Simulation summary

α-cristobalite SiO2(101) with 4.9 single silanols per nm², reaction O-As(NMe2)2* + H2O → O-As(NMe2)(OH)* + HNMe2 (co-reactant's ligand exchange; following O-H* + As(NMe2)3 → O-As(NMe2)2* + HNMe2; the grafted As is bonded to one O of the surface), 1.63 nm² cell by transition-state theory on HSE06-D3(BJ)//r2SCAN+rVV10 with a CCSD(T) cluster correction (remark: r2SCAN+rVV10 missed its lab check on barriers) → log10 of the rate of crossing the barrier in s⁻¹ (from the gas at 1 Torr, per free site, 100 °C) -6.6, log10 of the rate of crossing the barrier in s⁻¹ (from the gas at 1 Torr, per free site, 200 °C) -4.8, log10 of the rate of crossing the barrier in s⁻¹ (from the gas at 1 Torr, per free site, 300 °C) -3.6, log10 of the rate of crossing the barrier in s⁻¹ (from the gas at 1 Torr, per free site, 400 °C) -2.7, log10 of the rate constant of crossing the barrier in s⁻¹ (from the adsorbed state, 100 °C) -5.1, log10 of the rate constant of crossing the barrier in s⁻¹ (from the adsorbed state, 200 °C) -1.4